We ran DD-PBE0 on HSE06 geometries on the vacancy-Si pair ($\mathrm{V_{Ga}}$–$\mathrm{Si_{Ga}}$) in wurtzite GaN (charge +1, spin 3/2, about C1 symmetry, nucleus: Ga with 4 N at 1.93 to 1.94 Å, 1.93 Å from the atom with the most spin) (remark: a state with opposed spins is lower; the ground state is unsure; the isotropic part lacks core polarization) and found that its isotropic hyperfine parameter a(⁶⁹Ga) is -34.3 MHz and its Ga-69 dipolar hyperfine constant A$_{dip}$ (A∥ = A$_{iso}$ + 2A_dip) is -0.47 MHz.